Computed values

The etch step (*Ge)SiH3 + HF(g) → *GeH + SiH3F(g) (HF breaking the last Si-Ge back bond) on hydrogen-terminated germanium (111) with one Ge-H bond per top-layer atom (simulation cell of 1.25 nm²) was studied in transition-state theory on rev-vdW-DF2//r2SCAN+rVV10 (remark: r2SCAN+rVV10 missed its lab check on barriers), where its decadic logarithm of the barrier-crossing frequency per vacant site in s⁻¹ from the gas at 1 Torr and 25 °C equals -17.1, its decadic logarithm of the barrier-crossing frequency per vacant site in s⁻¹ from the gas at 1 Torr and 250 °C equals -8.7, its decadic logarithm of the barrier-crossing frequency per vacant site in s⁻¹ from the gas at 1 Torr and 600 °C equals -4.1 and its log10 of the rate constant in s⁻¹ for reaction from the adsorbed state at 25 °C equals -9.6. Within transition-state theory on HSE06-D3(BJ)//r2SCAN+rVV10, the ligand transfer F* + CH3COOH → CH3COO* + HF, which hands CH3COO to a top Zn atom (originally bonded to 4 F and 1 O) on fluorinated wz-ZnO(10-10), 11.9 F nm⁻² (surface area of 1.34 nm² per cell) (remark: r2SCAN+rVV10 missed its lab check on barriers; a lower path may exist; the products lie above the transition state; the surface is metastable, as it has a lower form) is found to have a common logarithm of the reaction frequency per free site in s⁻¹ at 350 °C, gas supplied at 1 Torr of 4.0, a log10 of the rate constant (s⁻¹) from the adsorbed state at 150 °C of 6.5, a log10 of the rate constant (s⁻¹) from the adsorbed state at 250 °C of 7.7 and a log10 of the rate constant (s⁻¹) from the adsorbed state at 350 °C of 8.5. Within transition-state theory on ωB97M-V//r2SCAN+rVV10, the ligand transfer F* + HBr → Br* + HF, which hands Br to a top In atom (originally bonded to 6 F) on (01-12) InF₃ (surface area of 1.17 nm² per cell) (remark: r2SCAN+rVV10 missed its lab check on barriers) is found to have a common logarithm of the reaction frequency per free site in s⁻¹ at 150 °C, gas supplied at 1 Torr of 4.6, a common logarithm of the reaction frequency per free site in s⁻¹ at 250 °C, gas supplied at 1 Torr of 4.3, a common logarithm of the reaction frequency per free site in s⁻¹ at 350 °C, gas supplied at 1 Torr of 4.1, a log10 of the rate constant (s⁻¹) from the adsorbed state at 150 °C of 10.6, a log10 of the rate constant (s⁻¹) from the adsorbed state at 250 °C of 10.9 and a log10 of the rate constant (s⁻¹) from the adsorbed state at 350 °C of 11.2. The etch step (*O)SiF3 + HCl(g) → *OH + SiClF3(g) (HCl breaking the last Si-O back bond; once the site has reacted with 2 HF) on amorphous SiO2 with 1.4 free OH per nm² (at the Si that starts bonded to F at 1.56, F at 1.57, F at 1.58 and O at 1.59 Å, whose 1.59 Å bond breaks, 1.45 nm² cell) was studied in transition-state theory on HSE06-D3(BJ)//r2SCAN+rVV10 with a ωB97M-V cluster correction (remark: r2SCAN+rVV10 missed its lab check on barriers; one patch of a glass that a learned potential made; one site of one small amorphous model; the surface is metastable, as it has a lower form), where its decadic logarithm of the barrier-crossing frequency per vacant site in s⁻¹ from the gas at 1 Torr and 25 °C equals -17.6, its decadic logarithm of the barrier-crossing frequency per vacant site in s⁻¹ from the gas at 1 Torr and 250 °C equals -9.3, its decadic logarithm of the barrier-crossing frequency per vacant site in s⁻¹ from the gas at 1 Torr and 600 °C equals -4.7, its log10 of the rate constant in s⁻¹ for reaction from the adsorbed state at 25 °C equals -11.4 and its log10 of the rate constant in s⁻¹ for reaction from the adsorbed state at 250 °C equals -1.8.